First-principles data

At the r²SCAN+rVV10 level, InI (Fm-3m) shows a net moment of 0.00 μB/atom.

At the DD-RSH-CAM with spin-orbit coupling level, BeZnS2 (P-4m2, no. 115) shows a calculated band gap of 4.69 eV.

According to r2SCAN meta-GGA, Ta2Dy2Pb3BaO12 (R3, no. 146) has a volume of 14.8 Å³/atom.

At the derived from AMSET without the carriers' screening of phonons (r²SCAN's bands fitted to HSE06's, with spin-orbit coupling), and from the phonons' Boltzmann equation (r²SCAN+rVV10) level, Se8S (C2, no. 5) shows a peak figure of merit with electrons at 600 K for the lattice scaled from 300 K of 0.38.

According to Boltzmann equation in PET-MAD, on a structure that the potential relaxed and DFT didn't, GaBa2RbTe4 (Pnma, no. 62) (temperature: 300) has a share of the lattice thermal conductivity that is tunnelling between modes at 300 K by the Boltzmann equation in a learned potential of 58.62 %, a share of the heat-carrying phonons' scattering that is by four-phonon collisions at 300 K by the Boltzmann equation in a learned potential of 16.2 %, a free path beyond which half of the heat is carried at 300 K by the Boltzmann equation in a learned potential of 2.5 nm, a lattice thermal conductivity along a at 300 K by the Boltzmann equation in a learned potential of 0.30 W/(m K), a lattice thermal conductivity along b at 300 K by the Boltzmann equation in a learned potential of 0.24 W/(m K) and a lattice thermal conductivity along c at 300 K by the Boltzmann equation in a learned potential of 0.27 W/(m K).

According to r²SCAN+rVV10, Cu8H (P-3m1, no. 164) has an energy of formation of 0.04 eV/atom.

According to Meep, on r²SCAN, Ta4HfAs5 (I4_1md, no. 109) has a contrast of the mask's dense lines of 94.2 % and a mask's difference in best focus between two pitches of 5.2 nm.

According to r2SCAN meta-GGA, AuNaO2 (P2_1/c, no. 14) has an energy of formation of -0.91 eV/atom.